First-principles data

1. Co-Cu-Al compound Co₂CuAl₃ (space group P4/mmm), (101) face, 8.1 Å thick film: MACE-MPA-0 (machine-learned potential) surface energy 2.19 J/m^2